With HSE, we obtain for monoclinic YAlSe₃ in No. 6 a computed electronic band gap of 2.5 eV.

Calculations on Sc3Ni4Si4 in Immm with isotropic Eliashberg theory in r²SCAN yield a superconducting critical temperature T_c (isotropic Migdal–Eliashberg, r2SCAN, with any spin–orbit coupling correction) of 0.0 K.

With r²SCAN, we obtain for hexagonal Ti₂AlN in No. 194 a ΔE_f of -1.3 eV/atom.

Calculations on L12 TiZn3 in Pm-3m with r²SCAN yield a mean interband contribution to Im ε between 800 and 2500 nm of 42.2, a volume-normalized absorption cross-section of a small spherical particle in water, averaged over λ = 700–1350 nm of 6.1 μm² per μm³ and a volume-normalized absorption cross-section of a small spherical particle in water, averaged over λ = 400–700 nm of 18.4 μm² per μm³.